Simulation summary

Formula & Case & Functional & Remark & Result \\
\hline
amorphous Si$_3$N$_4$ with surface concentrations [F] = 4.3 nm⁻² and [NH] = 4.3 nm⁻² & etch step (*N)2SiF2 + HF(g) + NH3(g) → (*N)SiF3 + *NH + NH3(g) (HF breaking the Si-N back bond, with NH3 as the proton's relay; once the site has reacted with 1 HF), at the Si that starts bonded to F at 1.58, F at 1.58, N at 1.72 and N at 1.74 Å, whose 1.72 Å bond breaks, 1.16 nm² cell & HSE06-D3(BJ)//r²SCAN+rVV10 & one patch of a glass that a learned potential made; one site of one small amorphous model; the surface is metastable, as it has a lower form & computed HOMO–LUMO gap of the thin slab before the step, including surface states 5.04 eV; highest occupied level of the slab relative to the vacuum level before reaction -6.97 eV; E$_{LUMO}$ (slab, before reaction, vs. vacuum) -1.93 eV \\
F-terminated Si(111) (one F per surface Si atom) & etch step (*Si)SiF3 + HCl(g) → *SiH + SiClF3(g) (HCl breaking the last Si-Si back bond; once the site has reacted with 2 F2), 1.15 nm² cell & HSE06-D3(BJ)//r²SCAN+rVV10 & an adsorbed atom starts beneath the surface; its k-points omit Γ, so the gap may be too wide & computed HOMO–LUMO gap of the thin slab before the step, including surface states 1.94 eV; highest occupied level of the slab relative to the vacuum level before reaction -7.45 eV; E$_{LUMO}$ (slab, before reaction, vs. vacuum) -5.51 eV \\
H-capped 4H-SiC(000-1) & neutral P atom on C's site, 0.98 nm² cell & HSE06-D3(BJ)//r²SCAN+rVV10 & a state is metallic, and so sensitive to the k-mesh; its electronic state is in doubt; its k-points omit Γ, so the gap may be too wide & computed gap of the thin slab with its surface states (with P in the third atomic layer) 0.00 eV; computed gap of the thin slab with its surface states (with P in the fifth atomic layer) 0.00 eV \\
(0001)-oriented SiO$_2$ in the α-quartz phase with an uncovered, siloxane-bridged surface & reaction BCl3 → BCl2* + Cl* (dissociative adsorption), 1.44 nm² cell & HSE06-D3(BJ)//r²SCAN+rVV10 & may be largely strain; one edge is a state of the slab's back & computed thin-slab band gap including surface states with the products adsorbed 6.51 eV \\
H-terminated Ge(110) (one H per surface Ge atom) & etch step (*Ge)(*GeH)2GeH + H2O(g) → (*Ge)(*GeH)2Ge(OH) + H2(g) (H2O replacing H), 1.36 nm² cell & HSE06-D3(BJ)//r²SCAN+rVV10 & its k-points omit Γ, so the gap may be too wide & computed HOMO–LUMO gap of the thin slab before the step, including surface states 2.47 eV; highest occupied level of the slab relative to the vacuum level before reaction -5.13 eV; E$_{LUMO}$ (slab, before reaction, vs. vacuum) -2.66 eV; computed band gap of the thin slab at the transition state, including surface states 2.39 eV; computed thin-slab E$_{gap}$ incl. surface states after reaction and desorption of any volatile product 2.47 eV; vacuum-aligned highest occupied level of the product slab, free of gaseous products -5.30 eV \\
Si0.5Ge0.5(100)-(2×1), with one H on each dimer atom & etch step (*Si)Si(OH)3 + H2O(g) → *SiH + Si(OH)4(g) (H2O breaking the last Si-Si back bond; once the site has reacted with 2 H2O), at the Si that starts bonded to O at 1.63, O at 1.64, O at 1.65 and Si at 2.36 Å, whose 2.36 Å bond breaks, 1.22 nm² cell & HSE06-D3(BJ)//r²SCAN+rVV10 & its k-points omit Γ, so the gap may be too wide; may include the relief of strain in an etched pit; one random arrangement of the alloy & computed thin-slab E$_{gap}$ incl. surface states after reaction and desorption of any volatile product 2.23 eV; vacuum-aligned highest occupied level of the product slab, free of gaseous products -5.29 eV; lowest unoccupied energy level of the slab relative to vacuum after the reaction step and removal of any gaseous product -3.06 eV \\